Calculations on SrCaCu4O4 [I-4m2] with B3LYP (remark: doubtful: it includes the strain energy of another functional's geometry) yield a mixing energy relative to SrCu2O2 and CaCu2O2 in the I41/amd structure of 5.353 meV per atom.